Calculated properties

AgNiPdSn (P3m1) was studied in LDA (remark: doubtful: it includes the strain energy of another functional's geometry), where its formation energy equals 0.04 eV per atom.
Within PBEsol, SnTaC2 (P3m1) (4 + 4 superlattice) is found to have a formation energy of 0.42 eV per atom.
MoO3 (Pm-3m) was studied in revPBE, where its formation energy equals -1.83 eV per atom. As measured, MoO3 (orthorhombic MoO3 type, Pnma) has a formation enthalpy of -180.3 kcal/mol (298 K).
Within PBE, NiCoGe4 (R-3m) (remark: doubtful: it includes the strain energy of another functional's geometry) is found to have a formation energy of -0.15 eV per atom.